{"compound": "MnAgAl2", "space_group": "P4/mmm", "method": "PBE", "heat of formation [eV/atom]": -0.2}
{"compound": "BiTaO4", "space_group": "Cmmm", "method": "SevenNet-l3i5 (machine-learned potential)", "heat of formation [eV/atom]": -2.1}
{"compound": "CaTiO3", "space_group": "P4mm", "method": "PBEsol", "heat of formation [eV/atom]": -3.2, "experiment": "CaTiO3 (Pnma): formation enthalpy -1660.6 kJ/mol, or -3.4422 eV/atom (298 K)"}
{"compound": "NbW2Ga6", "space_group": "C222", "method": "PET-MAD-S 1.6 (machine-learned potential)", "heat of formation [eV/atom]": 0.0}